{"compound": "BaCa3Mg4P4H4", "space_group": "I4mm", "method": "DFT (r2SCAN)", "enthalpy of formation [eV atom⁻¹]": -0.90}
{"compound": "KH2PO3Se", "space_group": "Cm", "method": "DFT (PBEsol)", "enthalpy of formation [eV atom⁻¹]": -1.55}
{"compound": "Cd3Pb2Se4Te", "space_group": "R3m", "method": "BEEF-vdW", "enthalpy of formation [eV atom⁻¹]": -0.49}
{"compound": "LaPb2BiO6", "space_group": "R-3", "method": "DFT (LDA)", "remark": "doubtful: it includes the strain energy of another functional's geometry", "enthalpy of formation [eV atom⁻¹]": -1.69}